Simulation summary

Q: What does GGA-PBEsol give for Ru substituting for Fe in CaFe6Ge6 [P6/mmm] (1 in 18) (remark: doubtful)?
A: The substitution energy is 0.0 eV.